First-principles data

NbCl₅ precursor or reactant on a fluorinated α-Al₂O₃(0001) surface with 15.3 bridging fluorine atoms per nm², not dissociated, surface concentration 0.73E14 cm-2 by r²SCAN+rVV10 -> minimum nonbonded Nb(ads)···F(surf) distance 3.64 Å, largest Nb-Cl bond length change, adsorbed minus free molecule -0.036 Å